DFT-r2SCAN run on amorphous InGaZnO4 (cooled at 270 K/ps), O atom (bonded to 2 In and 1 Ga; to 3 In and 1 Ga without the defect; 2.30 Å from the defect) at an O vacancy (charge +2; the missing O was bonded to 2 In, 1 Ga and 1 Zn; nearest metals In at 2.3 Å, Zn at 2.5 Å, In at 3.0 Å, Ga at 3.3 Å and Ga at 3.4 Å) (remark: such values missed their lab check; a learned potential made the glass; includes a lasting rearrangement of the glass) finished: electric quadrupole coupling constant C_Q of the O-17 nucleus = -4.34 MHz, quadrupolar asymmetry parameter η_Q = 0.86
LAK on r2SCAN geometries run on amorphous In-Ga-Zn-O (In:Ga:Zn = 10:1:1), O atom (bonded to 3 In; 2.90 Å from the defect) at interstitial H (charge -1; as a hydroxyl; nearest metals In at 2.4 Å, In at 2.5 Å, In at 2.6 Å, In at 2.7 Å and In at 2.9 Å) (remark: such values missed their lab check; a learned potential made the glass; the structure isn't a minimum in HSE06; it may ionize in a larger cell; metals trap two of the electrons, and in HSE06 such forms are almost never as stable as charge +1; includes a lasting rearrangement of the glass) finished: electric quadrupole coupling constant C_Q of the O-17 nucleus = 5.08 MHz
LAK on r2SCAN geometries run on amorphous In-Ga-Zn-O (In:Ga:Zn = 1:1:4), O atom (bonded to 1 In and 3 Zn; 2.80 Å from the defect) at an O vacancy holding one H (charge +1; as H on metal; the missing O was bonded to 1 In and 3 Zn; nearest metals Zn at 1.7 Å, Zn at 1.9 Å, In at 2.2 Å, Zn at 2.5 Å and Ga at 3.6 Å) (remark: such values missed their lab check; a learned potential made the glass) finished: electric quadrupole coupling constant C_Q of the O-17 nucleus = -1.18 MHz
HSE06 on r2SCAN geometries run on amorphous InGaO_x (In/Ga = 1/1), O atom (bonded to 1 In and 2 Ga; 3.33 Å from the defect) at interstitial H (charge -1; as a hydroxyl; nearest metals Ga at 2.5 Å, In at 2.6 Å, In at 2.8 Å, In at 2.9 Å and In at 3.0 Å) (remark: such values missed their lab check; a learned potential made the glass; metals trap two of the electrons, and in HSE06 such forms are almost never as stable as charge +1; includes a lasting rearrangement of the glass) finished: electric quadrupole coupling constant C_Q of the O-17 nucleus = 5.90 MHz